Calculated properties

Zr(Hf) substitutional point defect at the 180° domain wall with (110) wall plane in FE orthorhombic Pca2_1 Hf0.5Zr0.5O2, with the tetragonal pattern reversed and the polar layers in register, cations ordered in planes that alternate along c, charge 0, defect at (0.5, 0.5, 0) of the non-polar parent's cell, one defect per 74 Å² of wall | r²SCAN+rVV10 | shortest bond distance around Zr at the energetically preferred domain-wall site 2.03 angstrom | q_Bader(Zr) at the most stable domain-wall site 2.68 e | shortest bond length of Zr in the energetically favored domain 2.04 angstrom | Bader charge on Zr in the energetically favoured domain 2.69 e
Zr-on-Hf substitutional defect at a head-to-tail 90° domain wall parallel to (011) in polar o-phase (Pca21) HfO2, a twin that exchanges b and c, by the operation (a,c,b), charge 0, defect at (0, 0, 0) of the non-polar parent's cell, one defect per 74 Å² of wall | r²SCAN+rVV10 | shortest bond distance around Zr at the energetically preferred domain-wall site 2.04 angstrom | q_Bader(Zr) at the most stable domain-wall site 2.69 e | shortest bond length of Zr in the energetically favored domain 2.03 angstrom | Bader charge on Zr in the energetically favoured domain 2.69 e